formula	space group	system	method	net spin on all the Cu atoms [electrons]	net spin on all the N atoms [electrons]	net spin on all the O atoms [electrons]	net spin on all the Zn atoms [electrons]
wurtzite ZnO	P63mc	Cu on Zn's site next to N on O's site, charge -1, spin 1/2, about C3v symmetry	DD-PBE0 on HSE06 geometries	0.68	0.19	0.10	0.03